Calculated properties

formula	space group	case	theory	result
Ti3Co2Cu	P4/mmm	(110) surface, 6.3 Å film	SOGGA	electronic DOS in a window of about ±0.2 eV centered on the Fermi energy 1.030 states/eV per atom; largest local magnetic moment (spin contribution) 0.000 Bohr magnetons
BaSrPtGe	R3m, #160	(11-20) facet, 6.6 Å thin film	r2SCAN+SOC	electronic DOS in a window of about ±0.2 eV centered on the Fermi energy 0.876 states/eV per atom